- Sn5Se7 (tin selenide) (C2/m): r²SCAN + spin-orbit coupling (remark: The undoped crystal's own electrons and holes change the coefficient by 10 μV/K or more up to 10²⁰ per cm³ at 300 K, up to 10²¹ at 600 K and up to 10²¹ at 900 K, and the second set's often at heavier doping and lower temperature too. Those values, of which some even have their sign reversed, hang on the overlap, and on giving electrons and holes the same relaxation time. r2SCAN can close a real gap. HSE06 gives these bands no gap) intrinsic carrier concentration at 300 K 2.1e+20 cm⁻³, intrinsic carrier concentration at 600 K 3.1e+20 cm⁻³, intrinsic carrier concentration at 900 K 4.5e+20 cm⁻³
- beta-silver bismuth diselenide: r²SCAN + spin-orbit coupling (remark: The undoped crystal's own electrons and holes change the coefficient by 10 μV/K or more up to 10¹⁸ per cm³ at 300 K, up to 10¹⁹ at 600 K and up to 10²⁰ at 900 K, and the second set's often at heavier doping and lower temperature too. Those values hang on the gap, and on giving electrons and holes the same relaxation time. r2SCAN usually makes a gap too narrow. HSE06 gives these bands a gap of 0.38 eV) intrinsic carrier concentration at 300 K 2e+17 cm⁻³, intrinsic carrier concentration at 600 K 6.7e+18 cm⁻³, intrinsic carrier concentration at 900 K 3.1e+19 cm⁻³
- Rb4OBr2 (I4/mmm): r²SCAN + spin-orbit coupling (remark: The undoped crystal's own electrons and holes change the coefficient by 10 μV/K or more up to 10¹⁹ per cm³ at 900 K, and the second set's often at heavier doping and lower temperature too. Those values hang on the gap, and on giving electrons and holes the same relaxation time. r2SCAN usually makes a gap too narrow. HSE06 gives these bands a gap of 1.71 eV) intrinsic carrier concentration at 600 K 1.7e+16 cm⁻³, intrinsic carrier concentration at 900 K 5.7e+17 cm⁻³
- PbZrO4 (lead zirconium oxide) (I41md): r²SCAN + spin-orbit coupling intrinsic carrier concentration at 900 K 1.8e+16 cm⁻³
- Ga2GeTe (I-42d): HSE06 + spin-orbit coupling intrinsic carrier concentration at 600 K 5.6e+14 cm⁻³, intrinsic carrier concentration at 900 K 4.6e+16 cm⁻³
- Ba2Cu2ZrS5 (barium copper zirconium sulfide) (C2/m): HSE06 + spin-orbit coupling intrinsic carrier concentration at 600 K 6.8e+15 cm⁻³, intrinsic carrier concentration at 900 K 3.4e+17 cm⁻³
- sulvanite-type copper niobium selenide: r²SCAN + spin-orbit coupling intrinsic carrier concentration at 900 K 2.6e+16 cm⁻³
- TeSe2 (R-3m): r²SCAN + spin-orbit coupling (remark: The undoped crystal's own electrons and holes change the coefficient by 10 μV/K or more up to 10¹⁹ per cm³ at 300 K, up to 10²⁰ at 600 K and up to 10²⁰ at 900 K, and the second set's often at heavier doping and lower temperature too. Those values, of which some even have their sign reversed, hang on the gap, and on giving electrons and holes the same relaxation time. r2SCAN usually makes a gap too narrow. HSE06 gives these bands a gap of 0.21 eV) intrinsic carrier concentration at 300 K 5.9e+17 cm⁻³, intrinsic carrier concentration at 600 K 5.8e+18 cm⁻³, intrinsic carrier concentration at 900 K 2e+19 cm⁻³
- CdHg2Te2S (Cmc21): r²SCAN + spin-orbit coupling (remark: The undoped crystal's own electrons and holes change the coefficient by 10 μV/K or more up to 10¹⁸ per cm³ at 300 K, up to 10¹⁹ at 600 K and up to 10²⁰ at 900 K, and the second set's often at heavier doping and lower temperature too. Those values, of which some even have their sign reversed, hang on the gap, and on giving electrons and holes the same relaxation time. r2SCAN usually makes a gap too narrow. HSE06 gives these bands a gap of 0.47 eV) intrinsic carrier concentration at 300 K 1.6e+17 cm⁻³, intrinsic carrier concentration at 600 K 1.4e+18 cm⁻³, intrinsic carrier concentration at 900 K 4.5e+18 cm⁻³
- HgSnS (mercury tin sulfide) (P3m1): r²SCAN + spin-orbit coupling (remark: The undoped crystal's own electrons and holes change the coefficient by 10 μV/K or more up to 10¹⁹ per cm³ at 600 K and up to 10¹⁹ at 900 K, and the second set's often at heavier doping and lower temperature too. Those values, of which some even have their sign reversed, hang on the gap, and on giving electrons and holes the same relaxation time. r2SCAN usually makes a gap too narrow. HSE06 gives these bands a gap of 0.62 eV) intrinsic carrier concentration at 300 K 6.9e+15 cm⁻³, intrinsic carrier concentration at 600 K 1.2e+18 cm⁻³, intrinsic carrier concentration at 900 K 9.1e+18 cm⁻³
- ScRh3C (scandium rhodium carbide) (Pm-3m): r²SCAN + spin-orbit coupling (remark: The undoped crystal's own electrons and holes change the coefficient by 10 μV/K or more up to 10²⁰ per cm³ at 300 K, up to 10²¹ at 600 K and up to 10²¹ at 900 K, and the second set's often at heavier doping and lower temperature too. Those values hang on the overlap, and on giving electrons and holes the same relaxation time. r2SCAN can close a real gap. HSE06 gives these bands no gap) intrinsic carrier concentration at 300 K 1.4e+20 cm⁻³, intrinsic carrier concentration at 600 K 2.8e+20 cm⁻³, intrinsic carrier concentration at 900 K 4.9e+20 cm⁻³
- Ag2TeS3 (Cc): r²SCAN + spin-orbit coupling intrinsic carrier concentration at 900 K 3.2e+16 cm⁻³
- BaAsF (Cmcm): r²SCAN + spin-orbit coupling (remark: The undoped crystal's own electrons and holes change the coefficient by 10 μV/K or more up to 10²⁰ per cm³ at 300 K, up to 10²¹ at 600 K and up to 10²¹ at 900 K, and the second set's often at heavier doping and lower temperature too. Those values, of which some even have their sign reversed, hang on the overlap, and on giving electrons and holes the same relaxation time. r2SCAN can close a real gap. HSE06 gives these bands no gap) intrinsic carrier concentration at 300 K 1.4e+21 cm⁻³, intrinsic carrier concentration at 600 K 1.4e+21 cm⁻³, intrinsic carrier concentration at 900 K 1.4e+21 cm⁻³
- TlDyTe2 (thallium dysprosium telluride) (R-3m): HSE06 intrinsic carrier concentration at 600 K 4.5e+15 cm⁻³, intrinsic carrier concentration at 900 K 1.8e+17 cm⁻³
- Bi3InS6 (bismuth indium sulfide) (Cmc21): r²SCAN + spin-orbit coupling (remark: The undoped crystal's own electrons and holes change the coefficient by 10 μV/K or more up to 10¹⁸ per cm³ at 900 K, and the second set's often at heavier doping and lower temperature too. Those values hang on the gap, and on giving electrons and holes the same relaxation time. r2SCAN usually makes a gap too narrow. HSE06 gives these bands a gap of 1.46 eV) intrinsic carrier concentration at 600 K 5.3e+15 cm⁻³, intrinsic carrier concentration at 900 K 4.3e+17 cm⁻³
- B2AsP (I-42d): HSE06 + spin-orbit coupling intrinsic carrier concentration at 900 K 8.8e+14 cm⁻³
- Rh2UO6 (rhodium uranium oxide) (P42/mnm): r²SCAN + spin-orbit coupling (remark: The undoped crystal's own electrons and holes change the coefficient by 10 μV/K or more up to 10¹⁹ per cm³ at 600 K and up to 10²⁰ at 900 K, and the second set's often at heavier doping and lower temperature too. Those values hang on the gap, and on giving electrons and holes the same relaxation time. r2SCAN usually makes a gap too narrow. HSE06 gives these bands a gap of 1.95 eV) intrinsic carrier concentration at 300 K 4.8e+16 cm⁻³, intrinsic carrier concentration at 600 K 1.8e+19 cm⁻³, intrinsic carrier concentration at 900 K 1.5e+20 cm⁻³
- rhombohedral elemental bismuth (R-3m): r²SCAN + spin-orbit coupling (remark: The undoped crystal's own electrons and holes change the coefficient by 10 μV/K or more up to 10¹⁹ per cm³ at 300 K, up to 10²⁰ at 600 K and up to 10²⁰ at 900 K, and the second set's often at heavier doping and lower temperature too. Those values, of which some even have their sign reversed, hang on the overlap, and on giving electrons and holes the same relaxation time. r2SCAN can close a real gap. HSE06 gives these bands no gap) intrinsic carrier concentration at 300 K 5.5e+18 cm⁻³, intrinsic carrier concentration at 600 K 2.2e+19 cm⁻³, intrinsic carrier concentration at 900 K 6e+19 cm⁻³
- β-ZnP2 (P21/c): r²SCAN + spin-orbit coupling (remark: The undoped crystal's own electrons and holes change the coefficient by 10 μV/K or more up to 10¹⁸ per cm³ at 900 K, and the second set's often at heavier doping and lower temperature too. Those values hang on the gap, and on giving electrons and holes the same relaxation time. r2SCAN usually makes a gap too narrow. HSE06 gives these bands a gap of 1.45 eV) intrinsic carrier concentration at 600 K 6.1e+15 cm⁻³, intrinsic carrier concentration at 900 K 3.1e+17 cm⁻³
- Sc2ZnS4 thiospinel: r²SCAN + spin-orbit coupling (remark: The undoped crystal's own electrons and holes change the coefficient by 10 μV/K or more up to 10¹⁸ per cm³ at 900 K, and the second set's often at heavier doping and lower temperature too. Those values hang on the gap, and on giving electrons and holes the same relaxation time. r2SCAN usually makes a gap too narrow. HSE06 gives these bands a gap of 1.53 eV) intrinsic carrier concentration at 600 K 6.4e+15 cm⁻³, intrinsic carrier concentration at 900 K 2.4e+17 cm⁻³
- Ca2In2S5 (calcium indium sulfide) (P-3m1): r²SCAN + spin-orbit coupling (remark: The undoped crystal's own electrons and holes change the coefficient by 10 μV/K or more up to 10¹⁸ per cm³ at 900 K, and the second set's often at heavier doping and lower temperature too. Those values hang on the gap, and on giving electrons and holes the same relaxation time. r2SCAN usually makes a gap too narrow. HSE06 gives these bands a gap of 1.64 eV) intrinsic carrier concentration at 600 K 8.2e+14 cm⁻³, intrinsic carrier concentration at 900 K 5.6e+16 cm⁻³
- pyrostilpnite silver orthothioantimonite: r²SCAN + spin-orbit coupling intrinsic carrier concentration at 900 K 8.9e+15 cm⁻³
- Y3Au3Sb4 (yttrium gold antimonide) (I-43d): r²SCAN + spin-orbit coupling (remark: The undoped crystal's own electrons and holes change the coefficient by 10 μV/K or more up to 10¹⁸ per cm³ at 600 K and up to 10¹⁹ at 900 K, and the second set's often at heavier doping and lower temperature too. Those values, of which some even have their sign reversed, hang on the gap, and on giving electrons and holes the same relaxation time. r2SCAN usually makes a gap too narrow. HSE06 gives these bands a gap of 0.86 eV) intrinsic carrier concentration at 600 K 1.5e+17 cm⁻³, intrinsic carrier concentration at 900 K 3e+18 cm⁻³
- Zr2NiP2 (zirconium nickel phosphide) (P63/mmc): HSE06 + spin-orbit coupling intrinsic carrier concentration at 300 K 7.3e+20 cm⁻³, intrinsic carrier concentration at 600 K 7.8e+20 cm⁻³, intrinsic carrier concentration at 900 K 8.7e+20 cm⁻³
- LuRh3C (lutetium rhodium carbide) (Pm-3m): r²SCAN + spin-orbit coupling (remark: The undoped crystal's own electrons and holes change the coefficient by 10 μV/K or more up to 10²⁰ per cm³ at 300 K, up to 10²¹ at 600 K and up to 10²¹ at 900 K, and the second set's often at heavier doping and lower temperature too. Those values, of which some even have their sign reversed, hang on the overlap, and on giving electrons and holes the same relaxation time. r2SCAN can close a real gap. HSE06 gives these bands no gap) intrinsic carrier concentration at 300 K 3.3e+20 cm⁻³, intrinsic carrier concentration at 600 K 4.1e+20 cm⁻³, intrinsic carrier concentration at 900 K 6e+20 cm⁻³
- CuBiSrOSe2 (P21/m): HSE06 + spin-orbit coupling intrinsic carrier concentration at 900 K 5.7e+16 cm⁻³
- IrSiS (P21/c): r²SCAN + spin-orbit coupling (remark: The undoped crystal's own electrons and holes change the coefficient by 10 μV/K or more up to 10¹⁸ per cm³ at 900 K, and the second set's often at heavier doping and lower temperature too. Those values hang on the gap, and on giving electrons and holes the same relaxation time. r2SCAN usually makes a gap too narrow. HSE06 gives these bands a gap of 1.75 eV) intrinsic carrier concentration at 600 K 1.1e+15 cm⁻³, intrinsic carrier concentration at 900 K 1.3e+17 cm⁻³
- Sn2Zn2SbAs3 (C2): r²SCAN + spin-orbit coupling (remark: The undoped crystal's own electrons and holes change the coefficient by 10 μV/K or more up to 10¹⁸ per cm³ at 300 K, up to 10¹⁹ at 600 K and up to 10¹⁹ at 900 K, and the second set's often at heavier doping and lower temperature too. Those values, of which some even have their sign reversed, hang on the gap, and on giving electrons and holes the same relaxation time. r2SCAN usually makes a gap too narrow. HSE06 gives these bands a gap of 0.46 eV) intrinsic carrier concentration at 300 K 8.4e+16 cm⁻³, intrinsic carrier concentration at 600 K 8.4e+17 cm⁻³, intrinsic carrier concentration at 900 K 3.6e+18 cm⁻³
- hexagonal BiRb3: r²SCAN + spin-orbit coupling (remark: The undoped crystal's own electrons and holes change the coefficient by 10 μV/K or more up to 10²⁰ per cm³ at 300 K, up to 10²¹ at 600 K and up to 10²¹ at 900 K, and the second set's often at heavier doping and lower temperature too. Those values, of which some even have their sign reversed, hang on the overlap, and on giving electrons and holes the same relaxation time. r2SCAN can close a real gap. HSE06 gives these bands no gap) intrinsic carrier concentration at 300 K 7.3e+18 cm⁻³, intrinsic carrier concentration at 600 K 2.6e+19 cm⁻³, intrinsic carrier concentration at 900 K 5.5e+19 cm⁻³
- ZnAg2GeTe4 (I-4): HSE06 + spin-orbit coupling intrinsic carrier concentration at 600 K 1.6e+16 cm⁻³, intrinsic carrier concentration at 900 K 4.5e+17 cm⁻³
- BaAuSb (P63/mmc): r²SCAN + spin-orbit coupling (remark: The undoped crystal's own electrons and holes change the coefficient by 10 μV/K or more up to 10²⁰ per cm³ at 300 K, up to 10²⁰ at 600 K and up to 10²⁰ at 900 K, and the second set's often at heavier doping and lower temperature too. Those values, of which some even have their sign reversed, hang on the overlap, and on giving electrons and holes the same relaxation time. r2SCAN can close a real gap) intrinsic carrier concentration at 300 K 2.5e+19 cm⁻³, intrinsic carrier concentration at 600 K 4.1e+19 cm⁻³, intrinsic carrier concentration at 900 K 7e+19 cm⁻³
- SnAgSbS4 (Imma): HSE06 + spin-orbit coupling intrinsic carrier concentration at 300 K 7.3e+15 cm⁻³, intrinsic carrier concentration at 600 K 1.3e+18 cm⁻³, intrinsic carrier concentration at 900 K 9.4e+18 cm⁻³